Computed values

Calculations on an O atom (neighbours Zn at 1.97 Å (which has 4 O), In at 2.07 Å (5 O), Zn at 2.10 Å (5 O), Zn at 2.41 Å (4 O); 2.37 Å from the defect) at an O vacancy (charge +2; the missing O was bonded to 2 In and 2 Zn; nearest metals Zn at 2.3 Å, Zn at 2.3 Å, In at 2.7 Å, In at 3.0 Å and Zn at 3.0 Å) in amorphous In-Zn oxide (In:Zn = 1:2) with r²SCAN ΔSCF (remark: not checked against measurements; a learned potential made the glass; without the cell's charged background, about 0.2 eV higher per unit of positive charge) yield a ΔBE(O 1s) relative to the O mean in the defect-free film of 0.23 eV.